First-principles data

LiAlW2N4 (space group P-3m1, trigonal) by r²SCAN → formation energy -0.9 eV/atom
In5BiSe (space group P321, trigonal) by r²SCAN+rVV10 → formation energy -0.1 eV/atom
NiCoIr2O6 (space group Pmmm, orthorhombic) by r²SCAN+U → formation energy -1.1 eV/atom
ordered Ba0.5Sr0.5HfN2 (space group P4mm, tetragonal) by r²SCAN → formation energy -1.6 eV/atom
L12 MnPt3 (space group Pm-3m) by r²SCAN → formation energy -0.5 eV/atom
Ag2HfSiO5 (space group P2_1/c, monoclinic) by r²SCAN → formation energy -2.3 eV/atom
NbV2O6 (space group Pca2_1, orthorhombic) by r²SCAN+U → formation energy -2.7 eV/atom
Pd2S (space group I4_1/a, tetragonal) by r²SCAN+rVV10 → formation energy -0.3 eV/atom